| Compound | Space group | System | Method | Result |
|---|---|---|---|---|
| Ru3Pd4 | C2/m | - | DFT-LDA | calculated band gap 0.00 eV |
| monoclinic Ba₅CrN₅ | C2/m | Si replacing N (site 1 of 3), 1 of 20 replaced | HSE | calculated gap between filled and empty levels 0.000 eV |
| thortveitite-type Sc₂Ge₂O₇ | - | - | DFT-LDA | calculated widest gap near the Fermi level 4.325 eV; calculated gap between filled and empty levels 4.325 eV |
| (0001) hexagonal BaMo₃Te₃ surface | P6₃/m | 9.1 Å slab | r²SCAN | surface energy 0.71 J/m2 |
| monoclinic CsTeSe₃ | P2₁/c | - | HSE | volume 36.2 Å³/atom |
| (0 0 1) tetragonal Pt₄NiCu₄ surface | I4/mmm | 5.5 Å slab | DFT-LDA | work function 5.27 eV |
| monoclinic NbSe₄ | C2/c | Ta replacing Nb, 1 of 6 replaced | GGA-PBEsol | density of states within about 0.4 eV of the Fermi level 0.256 states/eV per atom |
| hexagonal Pd₅AuIn₃ | P6₃/mcm | Zn replacing Pd (14-fold site), 1 of 20 replaced | GGA-PBEsol | density of states within about 0.4 eV of the Fermi level 0.359 states/eV per atom |
| CaLaYAg | P4mm | (110) surface, 12.8 Å film | GGA-PBEsol | density of states within about 0.2 eV of the Fermi level 1.208 states/eV per atom |
| Cr3Si-type Mo₃Pt | - | Ni replacing Mo, 1 of 24 replaced | GGA-PBEsol | substitution energy 0.38 eV |
| (1 0 1) monoclinic Ba₅Mg₄In₄ surface | C2/m | 4.7 Å slab | HSE | calculated band gap 0.00 eV |
| rhombohedral La₂PtAl | R3m | - | vdW-DF3-opt2 | density of states within about 0.4 eV of the Fermi level 0.787 states/eV per atom |